First-principles data

formula & space group & theory & result & expt. \\
\hline
HfZrMoTe6 & P3m1, no. 156 & r2SCAN+rVV10 & mass density 7.294 g cm⁻³; ⟨d_NN⟩ 2.838 Å; unit-cell parameter a 3.844 Å; c 20.12 Å; avg. NN distance at the Mo site (6 neighbors) 2.777 Å & - \\
InGaPAs & Pmn21 & r²SCAN & mass density 4.984 g cm⁻³; ⟨d_NN⟩ 2.430 Å; unit-cell parameter a 4.079 Å; unit-cell parameter b 7.070 Å; c 6.710 Å; mean P NN distance 2.353 Å & - \\
CdGe3I8 & R-3m, no. 166 & r2SCAN+rVV10 & mass density 5.204 g cm⁻³; ⟨d_NN⟩ 3.000 Å; unit-cell parameter a 8.449 Å; c 20.84 Å; average nearest-neighbor distance around Ge (CN = 6) 3.001 Å; average nearest-neighbor distance around Cd (CN = 6) 2.999 Å & - \\
Pt2Se2ClF3 & P1, no. 1 & rVV10 & mass density 7.096 g cm⁻³; ⟨d_NN⟩ 2.085 Å; unit-cell parameter a 3.752 Å; unit-cell parameter b 6.418 Å; c 6.548 Å & - \\
Sc6SiGe2Se3 & C2/m, no. 12 & r²SCAN & mass density 4.522 g cm⁻³; ⟨d_NN⟩ 2.721 Å; unit-cell parameter a 6.696 Å; unit-cell parameter b 11.59 Å; c 6.810 Å; lattice parameter β (conventional cell) 109.1 ° & - \\
Li2AuCoO4 & Pm, no. 6 & GGA-PBEsol & mass density 6.022 g cm⁻³; ⟨d_NN⟩ 1.906 Å; unit-cell parameter a 3.235 Å; unit-cell parameter b 5.545 Å; c 5.379 Å; lattice parameter β (conventional cell) 107.5 ° & - \\
In7P4As3 & R3m, no. 160 & r²SCAN & mass density 5.081 g cm⁻³; ⟨d_NN⟩ 2.576 Å; unit-cell parameter a 4.238 Å; c 72.65 Å; avg. NN distance at the In site (4 neighbors) 2.595 Å & - \\
Zn2CoNi & C2/m & r²SCAN & mass density 8.668 g cm⁻³; ⟨d_NN⟩ 2.498 Å; unit-cell parameter a 8.252 Å; unit-cell parameter b 2.539 Å; c 4.590 Å; lattice parameter β (conventional cell) 98.37 ° & - \\
indium phosphide & P4_2/mnm, no. 136 & GGA-PBEsol & mass density 4.517 g cm⁻³; ⟨d_NN⟩ 2.527 Å; unit-cell parameter a 7.175 Å; c 4.165 Å; avg. NN distance at the P site (4 neighbors) 2.551 Å & InP (F-43m): density 4.78 g/cm³ (single crystal, 298 K) \\
Ni3Al2Bi & P-6m2, no. 187 & r²SCAN & mass density 7.792 g cm⁻³; ⟨d_NN⟩ 2.495 Å; unit-cell parameter a 5.049 Å; c 4.238 Å; avg. NN distance at the Al site (6 neighbors) 2.534 Å & - \\
Nb4B2SnTe & P-6m2, no. 187 & r²SCAN & mass density 7.965 g cm⁻³; ⟨d_NN⟩ 2.441 Å; unit-cell parameter a 3.419 Å; c 13.17 Å; avg. NN distance at the Te site (6 neighbors) 2.856 Å & - \\
In5Al3P8 & Cm & HSE & mass density 3.974 g cm⁻³; ⟨d_NN⟩ 2.437 Å; unit-cell parameter a 26.59 Å; unit-cell parameter b 4.054 Å; c 7.028 Å; lattice parameter β (conventional cell) 95.11 ° & - \\
InGaTe3 & P2_1/m, no. 11 & rVV10 & mass density 5.427 g cm⁻³; ⟨d_NN⟩ 2.760 Å; unit-cell parameter a 7.515 Å; unit-cell parameter b 4.309 Å; c 11.21 Å; lattice parameter β (conventional cell) 107.0 ° & - \\
MgCd3SeSTe2 & Pm & HSE & mass density 4.952 g cm⁻³; ⟨d_NN⟩ 2.633 Å; unit-cell parameter a 7.633 Å; unit-cell parameter b 4.432 Å; c 7.637 Å; lattice parameter β (conventional cell) 109.2 ° & - \\
ZrWIr6 & P4/mmm, no. 123 & r²SCAN & mass density 19.81 g cm⁻³; ⟨d_NN⟩ 2.718 Å; unit-cell parameter a 5.541 Å; c 3.900 Å; avg. NN distance at the Zr site (12 neighbors) 2.796 Å & - \\
RbSnAs & R3m, no. 160 & r²SCAN & mass density 4.553 g cm⁻³; ⟨d_NN⟩ 2.994 Å; unit-cell parameter a 4.147 Å; c 20.50 Å; avg. NN distance at the Rb site (14 neighbors) 3.926 Å & - \\
Ru4Al3Ge & Im-3m, no. 229 & r²SCAN & mass density 8.737 g cm⁻³; ⟨d_NN⟩ 2.582 Å; unit-cell parameter a 5.963 Å; average nearest-neighbor distance around Al (CN = 8) 2.582 Å; average nearest-neighbor distance around Ge (CN = 8) 2.582 Å & - \\
Nb2CrMn & Fm-3m & r²SCAN & mass density 8.437 g cm⁻³; ⟨d_NN⟩ 2.655 Å; unit-cell parameter a 6.131 Å; avg. NN distance at the Mn site (8 neighbors) 2.655 Å & - \\
Fe2B & C2/m & r²SCAN & mass density 7.287 g cm⁻³; ⟨d_NN⟩ 2.006 Å; unit-cell parameter a 7.910 Å; unit-cell parameter b 2.944 Å; c 5.765 Å; lattice parameter β (conventional cell) 123.7 ° & Fe2B (I4/mcm): density 7.3 g/cm³ (298 K) \\
W2Co & Cmmm, no. 65 & r²SCAN & mass density 16.87 g cm⁻³; ⟨d_NN⟩ 2.575 Å; unit-cell parameter a 3.908 Å; unit-cell parameter b 11.86 Å; c 3.626 Å; avg. NN distance at the Co site (8 neighbors) 2.620 Å & - \\
ordered Ba0.5Sr0.5MgSi0.25Ge0.75 & I4mm, no. 107 & r²SCAN & mass density 3.995 g cm⁻³; ⟨d_NN⟩ 3.009 Å; unit-cell parameter a 6.521 Å; c 15.50 Å; average nearest-neighbor distance around Si (CN = 4) 2.799 Å; average nearest-neighbor distance around Ge (CN = 4) 2.834 Å & - \\
CdZn2S3 & Imm2, no. 44 & GGA-PBEsol & mass density 4.499 g cm⁻³; ⟨d_NN⟩ 2.350 Å; unit-cell parameter a 3.874 Å; unit-cell parameter b 11.68 Å; c 5.534 Å; avg. NN distance at the Cd site (4 neighbors) 2.512 Å & - \\
ZnSe & P3m1 & r²SCAN & mass density 5.270 g cm⁻³; ⟨d_NN⟩ 2.453 Å; unit-cell parameter a 4.003 Å; c 26.23 Å; avg. NN distance at the Se site (4 neighbors) 2.454 Å & ZnSe (F-43m): density 5.26 g/cm³ (theoretical density) \\
In5AlP6 & P3m1 & r²SCAN & mass density 4.383 g cm⁻³; ⟨d_NN⟩ 2.505 Å; unit-cell parameter a 4.116 Å; c 20.32 Å; mean distance between the P site and its first-shell neighbors 2.526 Å & - \\